formula & symmetry & case & theory & density [g/cm³] & cohesive energy [eV/atom] & states at Fermi level [per eV per atom] \\
\hline
TaTiGeC & No. 186 & nonmagnetic calculation & DFT (r2SCAN) & 9.53 & 6.76 & 0.47 \\